Simulation summary

Task: estimate the r2SCAN result for tetragonal Mg₂SnSiN₄ in I4̄2m.
Answer: hole effective mass (harmonic mean over directions) 1.377 mₑ

Q: What does GAM give for cubic PtGeS in P2₁3?
A: The hole effective mass (harmonic mean over directions) is 0.384 mₑ.

Task: estimate the PBEsol result for triclinic RbAlCl₆ in P1 (remark: doubtful).
Answer: hole effective mass (harmonic mean over directions) 6.045 mₑ

Q: What does r2SCAN give for monoclinic FrAgCu₂TeSe in C2/m ((2,2) superlattice)?
A: The hole effective mass (harmonic mean over directions) is 0.614 mₑ.

Task: estimate the LDA result for LuH2Br in R-3m.
Answer: hole effective mass (harmonic mean over directions) 0.164 mₑ

Q: What does rVV10 give for monoclinic Li₂PbGeTeS₂Se in Cm (remark: doubtful)?
A: The hole effective mass (harmonic mean over directions) is 0.723 mₑ.

Q: What does r2SCAN give for rhombohedral AlIn₃O₆ in R3 (remark: doubtful)?
A: The hole effective mass (harmonic mean over directions) is 2.755 mₑ.

Task: estimate the SCAN+rVV10 result for monoclinic RbAsS₂ in Cc (remark: doubtful).
Answer: hole effective mass (harmonic mean over directions) 2.025 mₑ

Q: What does HSE06 give for monoclinic BaSr₃AsSbBr₂ in Pm (remark: doubtful)?
A: The hole effective mass (harmonic mean over directions) is 0.618 mₑ.

Task: estimate the TM result for monoclinic CdZn₃Se₂Te₂ in Cm.
Answer: hole effective mass (harmonic mean over directions) 0.249 mₑ

Q: What does vdW-DF3-opt1 give for trigonal Sr₂SnSe₃ in P3̄m1?
A: The hole effective mass (harmonic mean over directions) is 0.416 mₑ.

Task: estimate the HSE06 result for triclinic BaPtS₆ in P1̄ (remark: doubtful).
Answer: hole effective mass (harmonic mean over directions) 1.149 mₑ

Task: estimate the r²SCAN+D3(BJ)+SOC result for cubic ZrIrP in F4̄3m.
Answer: hole effective mass (harmonic mean over directions) 0.257 mₑ

Task: estimate the LDA result for monoclinic Ir₂As₂TeSe in P2₁.
Answer: hole effective mass (harmonic mean over directions) 0.392 mₑ

Q: What does PBEsol give for tetragonal Ga₄NPSbAs in I4̄ (remark: doubtful)?
A: The hole effective mass (harmonic mean over directions) is 0.172 mₑ.

Task: estimate the r2SCAN result for rhombohedral LaCl₂I in R3̄m.
Answer: hole effective mass (harmonic mean over directions) 1.507 mₑ

Task: estimate the HSE06 result for rhombohedral In₂Al₃As₃Sb₂ in R3m (remark: doubtful: the gap is so narrow that the bands may be inverted).
Answer: hole effective mass (harmonic mean over directions) 0.138 mₑ

Task: estimate the r²SCAN+D4 result for orthorhombic Ag₂SiSe₃ in Cmc2₁.
Answer: hole effective mass (harmonic mean over directions) 0.922 mₑ

Task: estimate the r2SCAN result for trigonal Sc₂InGaO₆ in P3̄m1.
Answer: hole effective mass (harmonic mean over directions) 0.795 mₑ

Task: estimate the PBEsol+D3(BJ) result for tetragonal Ca₂H₂BrI in P4mm (remark: doubtful: it relaxed to a cell whose proportions differ from the given one's by over 8%).
Answer: hole effective mass (harmonic mean over directions) 0.648 mₑ, G_Hill 27.46 GPa, Young's modulus E in the Hill approximation 67.25 GPa, C11 95.10 GPa and C12 22.08 GPa

Q: What does r²SCAN+D3(BJ) give for Hf2Se4BrCl3 in P1?
A: The hole effective mass (harmonic mean over directions) is 3.023 mₑ, the highest Γ-point phonon frequency of the simulation cell is 320.0 cm⁻¹ and the E_mix (ref. HfSe₂Cl₂ and HfSe₂Br₂, both P1̄) is 0.945 meV atom⁻¹.

Q: What does MS0 give for BaSr2Al3Sn3H3 in R3?
A: The hole effective mass (harmonic mean over directions) is 0.216 mₑ.

Q: What does WC give for KRbLi2ZrTe4 in P2?
A: The hole effective mass (harmonic mean over directions) is 0.608 mₑ.

Task: estimate the rMS-RPBEl result for tetragonal ScBi₂O₄Br in P4/mmm.
Answer: hole effective mass (harmonic mean over directions) 0.864 mₑ